DFT results

formula	symmetry	functional	result
CaCoRhGe2	I-4m2	DFT (r2SCAN)	shortest Co–Ge distance 2.39 angstrom; shortest Rh–Ge distance 2.39 angstrom; shortest Ca–Ge distance 3.16 angstrom
Ca5MgGa2	I4/mcm	DFT (r2SCAN)	distance between nearest gallium atoms 2.62 angstrom; shortest Ca–Ga distance 3.15 angstrom; shortest Ca–Mg distance 3.49 angstrom
HfZrCN	R3m	DFT (r2SCAN)	shortest Hf–C distance 2.28 angstrom; shortest Hf–N distance 2.30 angstrom; shortest Zr–C distance 2.31 angstrom
NH4CN7	P2_1	r2SCAN+rVV10	shortest H–N distance 1.02 angstrom; distance between nearest nitrogen atoms 1.13 angstrom; shortest C–N distance 1.33 angstrom
HfPt12In3	P4/mmm	DFT (r2SCAN)	shortest Hf–Pt distance 2.81 angstrom; distance between nearest platinum atoms 2.81 angstrom; shortest Pt–In distance 2.82 angstrom
Ca3Fe2Ge3O12 garnet	-	r2SCAN+U	shortest Ge–O distance 1.77 angstrom; shortest Fe–O distance 2.03 angstrom; shortest Ca–O distance 2.39 angstrom
C17H17NO3	P2_1/m	r2SCAN+rVV10	shortest C–H distance 1.08 angstrom; shortest O–N distance 1.23 angstrom; shortest C–O distance 1.36 angstrom; distance between nearest carbon atoms 1.38 angstrom
ordered ZnGa0.5Al2.5	Cmcm	DFT (r2SCAN)	shortest Ga–Al distance 2.66 angstrom; shortest Zn–Al distance 2.67 angstrom
Ca2IrGa7	P-4m2	DFT (r2SCAN)	distance between nearest gallium atoms 2.49 angstrom; shortest Ir–Ga distance 2.53 angstrom; shortest Ca–Ga distance 3.16 angstrom
TlInF3	I4/mmm	DFT (r2SCAN)	shortest In–F distance 2.11 angstrom; shortest Tl–F distance 2.82 angstrom
Cs2K2TiO4	I-42m	r2SCAN+rVV10	shortest Ti–O distance 1.83 angstrom; shortest K–O distance 2.61 angstrom; shortest Cs–O distance 2.88 angstrom
Ag2IrF8	C2/m	r2SCAN+rVV10	shortest Ir–F distance 1.89 angstrom; shortest Ag–F distance 2.20 angstrom
Ti2Rh3	I4/mmm	DFT (r2SCAN)	shortest Ti–Rh distance 2.52 angstrom
NpSeI	Pmmn	r2SCAN+rVV10	shortest Np–Se distance 2.92 angstrom; shortest Np–I distance 3.12 angstrom
Y2MgRh5Si2	P4/mbm	DFT (r2SCAN)	shortest Rh–Si distance 2.37 angstrom; shortest Y–Si distance 2.80 angstrom; shortest Mg–Rh distance 2.82 angstrom
LaAgSnSe3	Pnma	r2SCAN+rVV10	shortest Ag–Se distance 2.57 angstrom; shortest Sn–Se distance 2.79 angstrom; shortest La–Se distance 2.94 angstrom
K3CeAc2S6	C2/m	r2SCAN+rVV10	shortest Ce–S distance 2.89 angstrom; shortest Ac–S distance 2.99 angstrom; shortest K–S distance 3.22 angstrom
ScGaBr4	C2/m	r2SCAN+rVV10	shortest Sc–Br distance 2.58 angstrom; shortest Ga–Br distance 3.00 angstrom
Hg2Br3F	C2/m	r2SCAN+rVV10	shortest Hg–F distance 2.12 angstrom; shortest Hg–Br distance 2.47 angstrom
MgRh2Sb	Fm-3m	DFT (r2SCAN)	shortest Mg–Rh distance 2.73 angstrom; shortest Rh–Sb distance 2.73 angstrom
TlPuVO6	C2	r2SCAN+U	shortest V–O distance 1.70 angstrom; shortest Pu–O distance 1.76 angstrom; shortest Tl–O distance 2.78 angstrom
Mn2RuN	R3m	DFT (r2SCAN)	shortest Mn–N distance 2.01 angstrom; shortest Mn–Ru distance 2.62 angstrom
Sc8Ti	I4/mmm	DFT (r2SCAN)	distance between nearest scandium atoms 3.16 angstrom; shortest Sc–Ti distance 3.21 angstrom
SrAu3Al2	Cmcm	DFT (r2SCAN)	shortest Au–Al distance 2.52 angstrom; shortest Sr–Au distance 3.30 angstrom
CsTlThCl6	P-31c	r2SCAN+rVV10	shortest Th–Cl distance 2.69 angstrom; shortest Tl–Cl distance 3.20 angstrom; shortest Cs–Cl distance 3.51 angstrom
LaMg2Bi2	Cmcm	r2SCAN+rVV10	shortest Mg–Bi distance 3.07 angstrom; distance between nearest bismuth atoms 3.19 angstrom; shortest La–Bi distance 3.38 angstrom
Fr2PdBi2	Cmcm	r2SCAN+rVV10	shortest Pd–Bi distance 2.75 angstrom; shortest Fr–Pd distance 3.46 angstrom; shortest Fr–Bi distance 3.96 angstrom
RbHgSnTe3	Cmcm	r2SCAN+rVV10	shortest Hg–Te distance 2.78 angstrom; shortest Sn–Te distance 3.08 angstrom; shortest Rb–Te distance 3.70 angstrom
SrEuMnSe3	Cmcm	r2SCAN+rVV10	shortest Mn–Se distance 2.49 angstrom; shortest Eu–Se distance 3.01 angstrom; shortest Sr–Se distance 3.17 angstrom
Ca5AuZn4	P4/mmm	DFT (r2SCAN)	shortest Ca–Au distance 3.13 angstrom; shortest Ca–Zn distance 3.14 angstrom
La2CuAg	Amm2	DFT (r2SCAN)	shortest Cu–Ag distance 2.83 angstrom; shortest La–Ag distance 3.10 angstrom; shortest La–Cu distance 3.11 angstrom
Ba2AuHfSe5	Cmc2_1	r2SCAN+rVV10	shortest Au–Se distance 2.45 angstrom; shortest Hf–Se distance 2.59 angstrom; shortest Ba–Se distance 3.19 angstrom